DFT results

Calculations on Hf<sub>2</sub>FeSb (hafnium iron antimonide) (P2<sub>1</sub>/m) with DFT-r2SCAN yield a field gradient Vzz (Fe) of -4.74 ×10²¹ V/m², a field gradient's asymmetry (Fe) of 0.81, a field gradient Vzz (Sb) of 3.35 ×10²¹ V/m², a field gradient's asymmetry (Sb) of 0.88, a quadrupole coupling size (Sb) of 43.9 MHz and a highest NQR line (Sb) of 11.8 MHz.
With DFT-r2SCAN, we obtain for HfTa3Ni2 (Fmm2) a reflectance (450 nm) of 53 %, a reflectance (550 nm) of 60 %, a reflectance (633 nm) of 61 % and a reflectance (650 nm) of 61 %.
Calculations on TaNiS<sub>3</sub> (tantalum nickel sulfide) (P2<sub>1</sub>/m) with r²SCAN+rVV10 yield a mean Bader charge (Ni) of 0.44 e, a mean Bader charge (Ta) of 2.02 e and a mean Bader charge (S) of -0.82 e.
With DFT-r2SCAN, we obtain for Mg<sub>4</sub>AuBi intermetallic (P4/mmm) a mean Bader basin volume (Mg) of 8.2 Å³, a mean Bader basin volume (Au) of 55.9 Å³ and a mean Bader basin volume (Bi) of 58.1 Å³.
With r²SCAN shifted to the HSE06 gap, we obtain for Sm<sub>2</sub>O<sub>2</sub>(CN<sub>2</sub>) (P-3m1) a refractive index at 589 nm (across c) of 1.88 and a refractive index at 589 nm (along c) of 2.22.
Calculations on C<sub>11</sub>H<sub>18</sub>Cl<sub>2</sub>N<sub>4</sub>OZn (P-1) with r²SCAN+rVV10 yield a field gradient Vzz (Zn) of 1.93 ×10²¹ V/m², a field gradient's asymmetry (Zn) of 0.76, a quadrupole coupling size (Zn) of 5.71 MHz, a highest NQR line (Zn) of 1.57 MHz, a field gradient Vzz (O) of -13.7 ×10²¹ V/m² and a field gradient's asymmetry (O) of 0.83.
With DFT-r2SCAN, we obtain for CrMnFe intermetallic (P3m1) a mean Bader charge (Cr) of 0.24 e, a mean Bader charge (Mn) of 0.02 e and a mean Bader charge (Fe) of -0.26 e.
With r²SCAN shifted to the HSE06 gap, we obtain for the thorium plutonium nitride Th2PuN5 (No. 15) a refractive index at long wavelengths of 3.19, an electronic permittivity of 10.2, a refractive index at 589 nm of 3.69, a birefringence at long wavelengths of 0.148, a birefringence at 589 nm of 0.398 and an onset of direct absorption at 1 per μm of 1.57 eV.
Calculations on NH<sub>4</sub>Ti(C<sub>2</sub>O<sub>4</sub>)<sub>2</sub>·2H<sub>2</sub>O (P6<sub>4</sub>22) with r²SCAN+U+rVV10 yield a shear modulus of 12.8 GPa, a Young's modulus of 35.3 GPa, a Poisson ratio of 0.38, a density of 1.86 g/cm³, a hydrostatic bulk modulus of 48.4 GPa and a universal anisotropy index of 0.29.
Calculations on Sc<sub>5</sub>Ge<sub>2</sub>Sb (I4/mcm) with DFT-r2SCAN yield a volume of 21.2 Å³/atom.
With r²SCAN+rVV10, we obtain for Au<sub>2</sub>InSnBi intermetallic (C2/m) a resistivity times mean free path along worst axis of 20.8 ×10⁻¹⁶ Ω m².
With DFT-r2SCAN, we obtain for VRuIr intermetallic (Cmcm) a volume of 13.6 Å³/atom.